Calculated properties

Compound, System, Method, Remark, Energy of the saddle point relative to the starting site (without zero-point energy) [eV]
F migration at W(110) (toward the bulk), "6 F adatoms per cell (10.5 per nm²), the least tightly bound one going from its lowest-energy absorbed state up to 2.15 Å deep to the lowest-energy one 2.15–4.3 Å deep, the rest staying on the surface", BEEF-vdW on rescaled rev-vdW-DF2 geometries, "not checked against measurements; the saddle leads to a state with another adatom moved; not the effective barrier, as the route passes a lower minimum that would trap the atom", 1.83
outward hopping of S atoms at the TiSi(210) surface with Si/Ti termination, "axes b < c < a, 1.0 S atoms/nm², from its most stable site 2.15 to 4.3 Å deep to that up to 2.15 Å deep", r2SCAN+rVV10 on rescaled rev-vdW-DF2 geometries, "not checked against measurements; metastable, as a structure with a displaced host atom lies over 1 eV lower; the saddle leads to a state with a displaced host atom; not the effective barrier, as the route passes a lower minimum that would trap the atom", 0.71